{"formula": "AgInSn2SiN4", "sg": "P2_1/c, #14", "xc": "r2SCAN+rVV10", "volume [A^3/atom]": 16}
{"formula": "InOsO4", "sg": "P-421m", "xc": "hybrid DFT (HSE06)", "computed minimum direct energy gap [eV]": 1.65}
{"formula": "intermetallic Cs2Au2CdBi2", "sg": "Ibam, #72", "xc": "DFT (r2SCAN)", "formation enthalpy [eV/atom]": -0.4}
{"formula": "PtV2Te3", "sg": "Pmmn", "xc": "r2SCAN+rVV10", "theoretical density [g/cm^3]": 7.16, "atomization energy per atom [eV/atom]": 4.30, "DOS at the Fermi level [per eV per atom]": 0.439}